{"compound": "Ag3Au5S4", "space_group": "R-3m", "method": "a learned potential", "relative energy ΔE of the most stable other search candidate vs. this crystal (both optimised with a machine-learned potential alone) [meV per atom]": -61}
{"compound": "BeCoO6Se2", "space_group": "P21, monoclinic", "method": "a learned potential", "relative energy ΔE of the most stable other search candidate vs. this crystal (both optimised with a machine-learned potential alone) [meV per atom]": -6}